Computed values

PBEsol predicts that monoclinic PdIr3Co6 in #6 has an avg. distance from Ir to its 12 NNs of 2.600 Å and an avg. distance from Pd to its 12 NNs of 2.615 Å.